First-principles data

drift-diffusion with capture rates from HSE06-corrected PBE levels and PBE couplings gives Te in 4 µm of silicon, doped to 1e16 cm⁻³ a log₁₀ Jd of -19.2 A/cm².

VASP (HSE06) gives the 3C-SiC(111) C face with a mixed NC/P (2:1) termination at a strain of +3% an ionisation energy of 10.3 eV and a χ of 8.20 eV.

r2SCAN predicts that the (112) surface of Rh2Ge [Pnma] has a surface formation energy of 1.8 J/m².

optB86b-vdW predicts that Nb2CCl2 [R-3m] has a mean atomic volume of 17 A^3/atom.

r2SCAN predicts that YRu2Si2 [I4/mmm] has a net spin moment of 0.0 μB/atom.

r2SCAN gives hexagonal Al3YC3 [P6_3/mmc] a mean atomic volume of 12 A^3/atom.

r2SCAN predicts that half-Heusler CuMgSb has an E_form of -0.3 eV per atom.

r2SCAN predicts that the (01-11) surface of PtTh2N2 [P-3m1] has a VBM depth below vacuum of 4.5 eV.

embedded-cluster CASCI(3,5) on r²SCAN orbitals predicts that Cs2NaInF6:Cr³⁺ has an energy of the ²E state of 1.960 eV, a Stokes shift of the ⁴T_2 state of 0.374 eV and an emission energy of 1.319 eV.

r2SCAN predicts that tetragonal InBa2O3Cl [P4/nmm] has a mean atomic volume of 19 A^3/atom.

r2SCAN gives monoclinic La3SbS3 [Cc] an energy relative to competing phases of 60 meV/atom.

PBE predicts that rhombohedral Nb2Lu2CN3 [R-3m] has a mean atomic volume of 12 A^3/atom.